With HSE06 hybrid DFT, we obtain for Ta substituting for Cu in CuCNS (space group P63mc) (1 in 8) (remark: doubtful: differences from other cells or methods may come from unequal k-meshes, smearings or other settings) a largest atomic spin magnetic moment of 0.891 Bohr magnetons. With DFT-LDA, we obtain for HgSbTeI (010) (space group Cm) (10.6 Å thick layer) an ionization potential (IP) of 5.10 eV. Calculations on a (100) film of RbCaSb (about 11 Å thick, with Mg for the outermost Ca) with vdW-DF3-opt2 yield an ionization potential (IP) of 3.90 eV. With HSE06+D3(BJ), we obtain for TaS2 (tantalum disulfide) (space group R-3m) an electronic DOS in a window of about ±0.4 eV centered on the Fermi energy of 0.350 states/eV per atom.